DFT results

We ran r²SCAN+SOC on La4Cu8Ge2SbP5 (Fmm2) (remark: doubtful: it includes the strain energy of another functional's geometry) and found that its excess enthalpy over a mechanical mixture of P4̄m2 La₂Cu₄GeSb₃ and P4̄m2 La₂Cu₄GeP₃ is 4.114 meV per atom.